DFT results

crystal & case & method & remark & energy of the transition state with respect to the separated reactants [eV] \\
\hline
clean C54-TiSi$_2$(001) & reaction [C5H7O2]* + Ru(tmm)(CO)3 → [C5H7O2]Ru(tmm)(CO)2* + CO (Ru(tmm)(CO)3 = tricarbonyl(trimethylenemethane)ruthenium) at a full inhibitor layer of acetylacetone (enol) (bound by Hacac → C5H7O2* + H*; 2.6 per nm²), less one molecule per cell,, slab cell with a surface area of 1.57 nm² & rev-vdW-DF2//r2SCAN+rVV10 & not checked against measurements; the slab has a lower form; the top may be a constrained point on the way into the layer & 0.37 \\